Simulation summary

* Pt4GaSn [P4/mmm]: MACE-MPA-0 (machine-learned potential) E_f -0.44 eV per atom
* Zr2AlC [P6_3/mmc], on the lattice of Nb2AlC: PBEsol lowest zone-centre optic mode frequency (negative when imaginary) 81.44 cm^-1
* InSeO3F [P2_1/m]: r2SCAN+rVV10 electron effective mass m* 0.60 m0
* V2CrFe [Fm-3m]: MACE-MPA-0 (machine-learned potential) cell volume per atom 12.1 Å3/atom